DFT results

Crystal  Case  Theory  Remark  Result
amorphous SiO2 with 4.1 × 10¹⁴ F atoms/cm²  reaction F* + MoCl5 → Cl* + MoFCl4, 1.45 nm² cell, gas at 10 Pa  transition-state theory on optB88-vdW//r2SCAN+rVV10  r2SCAN+rVV10 missed its lab check on sticking probabilities; one patch of a glass that a learned potential made; the slab has a lower form  log10 of the net rate per site in s⁻¹ at 150 °C, ignoring competing reactions -6.7; log10 of the net rate per site in s⁻¹ at 250 °C, ignoring competing reactions -5.7; log10 of the net rate per site in s⁻¹ at 350 °C, ignoring competing reactions -5.0; log10 of the net rate per site in s⁻¹ at 450 °C, ignoring competing reactions -4.4
clean W(110) surface  reaction imidazole → C3H3N2* + H* (by C-H scission), 1.13 nm² cell, gas at 10 Pa  transition-state theory on optB88-vdW//r2SCAN+rVV10  r2SCAN+rVV10 missed its lab check on sticking probabilities; a lower path may exist; assumes that the H is carried off  log10 of the net rate per site in s⁻¹ at 150 °C, ignoring competing reactions 1.5; log10 of the net rate per site in s⁻¹ at 250 °C, ignoring competing reactions 3.7; log10 of the net rate per site in s⁻¹ at 350 °C, ignoring competing reactions 4.4; log10 of the net rate per site in s⁻¹ at 450 °C, ignoring competing reactions 4.4
amorphous Si3N4 surface with 4.3 NH2 nm⁻² and 4.3 NH nm⁻²  reaction N-H* + HfCp2Cl2 → N-Hf(C5H5)2Cl* + HCl (HfCp2Cl2 = dichlorobis(cyclopentadienyl)hafnium), 1.16 nm² cell, gas at 10 Pa  transition-state theory on ωB97M-V//r2SCAN+rVV10  r2SCAN+rVV10 missed its lab check on sticking probabilities; its edge-sharing tetrahedra may be unusually reactive; one patch of a glass that a learned potential made; the adsorbed and transition states count from slightly different forms of the surface; the adsorbed by-product has given its proton to another atom; the slab has a lower form  log10 of the net rate per site in s⁻¹ at 150 °C, ignoring competing reactions -2.8; log10 of the net rate per site in s⁻¹ at 250 °C, ignoring competing reactions -2.3; log10 of the net rate per site in s⁻¹ at 350 °C, ignoring competing reactions -2.2; log10 of the net rate per site in s⁻¹ at 450 °C, ignoring competing reactions -2.2
bare Ru(0001)  reaction RuO4 → RuO3* + O* at a full inhibitor layer of ethanol (bound by EtOH → C2H5O* + ½ H2; 5.7 per nm²), less one molecule per cell,, 1.57 nm² cell, gas at 10 Pa  transition-state theory on optB88-vdW//r2SCAN+rVV10  not checked against measurements; an unconfirmed saddle; other bonds change too; the adsorbed precursor is ionized, so this holds only at about one per cell; the inhibitors move aside, over an unknown barrier; with estimated vibrations  log10 of the net rate per site in s⁻¹ at 150 °C, ignoring competing reactions 4.3; log10 of the net rate per site in s⁻¹ at 250 °C, ignoring competing reactions 4.3; log10 of the net rate per site in s⁻¹ at 350 °C, ignoring competing reactions 4.2
a-HfO2 with an OH site density of 6.7 sites/nm²  reaction Hf(NMe2)4 → HfC8H24N4(H)* (in which the surface's O-H bond parts, with what it took from the surface in brackets; Hf(NMe2)4 = tetrakis(dimethylamido)hafnium) at a full inhibitor layer of hexanethiol (bound by HexSH + OH* → C6H13S* + H2O; 4.2 per nm²), 1.19 nm² cell, gas at 10 Pa  transition-state theory on rev-vdW-DF2//r2SCAN+rVV10  not checked against measurements; one patch of a glass that a learned potential made; other bonds change too; the product can fall back, so it assumes a further step that takes 1 s; with estimated vibrations  log10 of the net rate per site in s⁻¹ at 150 °C, ignoring competing reactions -25.9; log10 of the net rate per site in s⁻¹ at 250 °C, ignoring competing reactions -22.9; log10 of the net rate per site in s⁻¹ at 350 °C, ignoring competing reactions -22.4
a-Al2O3 with an OH site density of 7.2 sites/nm²  reaction C2H5S* + H* → EtSH at a full inhibitor layer of ethanethiol (bound by EtSH + OH* → C2H5S* + H2O; 4.5 per nm²), 1.11 nm² cell  transition-state theory on rev-vdW-DF2//r2SCAN+rVV10  r2SCAN+rVV10 missed its lab check on layers' densities and losses; an unconfirmed saddle; one patch of a glass that a learned potential made; the slab has a lower form; with estimated vibrations  log10 of the net rate per site in s⁻¹ at 150 °C, ignoring competing reactions -3.4; log10 of the net rate per site in s⁻¹ at 250 °C, ignoring competing reactions 0.6; log10 of the net rate per site in s⁻¹ at 350 °C, ignoring competing reactions 3.2; log10 of the net rate per site in s⁻¹ at 450 °C, ignoring competing reactions 5.1